{"compound": "Li2RuBr6", "space_group": "R-3", "method": "rVV10", "formation enthalpy [eV/atom]": -1.1}
{"compound": "LiBiSSe", "space_group": "R3m", "method": "r2SCAN", "formation enthalpy [eV/atom]": -0.8}